Computed values

We ran DFT-r2SCAN on ordered Mg0.5Zn0.5F2 in P21/c and found that its bulk modulus is 110 GPa.
When ThRu2Si2 in I4/mmm is calculated with DFT-r2SCAN, the average 700–1350 nm optical absorption per particle volume for a small spherical nanoparticle in water is 7.4 μm² per μm³ and the average 400–700 nm optical absorption per particle volume for a small spherical nanoparticle in water is 13.4 μm² per μm³.
When Pt2In3 in P-3m1 is calculated with DFT-r2SCAN, the D_calc is 12.13 g/cc, the formation energy ΔE_cp relative to the most competing phases is 14 meV per atom, the cohesive energy (E_coh) is 4.31 eV/atom and the electronic density of states at the Fermi level N(E_F) is 0.21 per eV per atom.
We ran DFT-HSE06 on AgBiO2 in R-3m and found that its magnetic moment is 0.00 μB per atom.
We ran DFT-HSE06 on ZnWN2 in R3m and found that its calculated VBM–CBM gap is 0.66 eV.
When PbBeF4 (lead fluoroberyllate) in I-4 is calculated with r2SCAN+rVV10, the formation energy from the elements is -3.04 eV/atom.
When Ra2ZnN2 in I4/mmm is calculated with DFT-HSE06, the assured hole Fermi surface complexity factor (HSE06) is 2.8, the assured hole DOS mass m_dh calculated with the HSE06 hybrid functional is 1.49 m0, the minimum vertical separation between the two lowest conduction bands near the CBM (HSE06, up to 5 eV) is 0.91 eV, the average effective mass of the heavier carrier (HSE06) is 0.81 m0 and the electron–hole directional contrast (HSE06) is 23.4.
When PbSnCl4 in P2/m is calculated with r2SCAN+rVV10, the cell volume per atom is 30.1 A^3/atom.
When Hf4N3 in R-3m is calculated with DFT-r2SCAN, the D_calc is 13.55 g/cc, the formation energy ΔE_cp relative to the most competing phases is 7 meV per atom, the cohesive energy (E_coh) is 7.38 eV/atom and the electronic density of states at the Fermi level N(E_F) is 0.29 per eV per atom.
We ran RPBE against the same structure on BaIr2P2 in I4/mmm (compare: structure) and found that its RPBE energy above the lower-energy polymorph in the attempt's report is 30 meV per atom.
We ran r2SCAN, Reuss's bound at 300 K on olivine-type NaLuSiO4 and found that its r2SCAN Reuss-averaged bulk modulus at 300 K is 107 GPa.
We ran r2SCAN+rVV10 on BaSb3 in C2/m and found that its cell volume per atom is 34.8 A^3/atom.
When Li3Pt2Bi2 in R3m is calculated with r2SCAN+rVV10, the fraction of incident solar radiation absorbed by a flat surface is 36 % and the second-highest principal plasma energy divided by the highest is 1.
When Sc2MgAu in Fm-3m is calculated with DFT-PBEsol, the cell volume per atom is 20.0 A^3/atom.
When CdSbBr2 in P-3m1 is calculated with r2SCAN+D4, the electron density-of-states effective mass is 0.23 m0, the closest approach in energy of the next band to the lowest conduction band in the vicinity of the CBM is 0.63 eV, the electron effective mass in the lightest direction is 0.25 m0, the heaviest principal electron mass is 0.25 m0, the energy separation to the next conduction band at the CBM is 0.84 eV and the m*_DOS,h is 1.12 m0.
We ran DFT-r2SCAN on Ti2PH2 in P-3m1 and found that its cell volume per atom is 10.6 A^3/atom.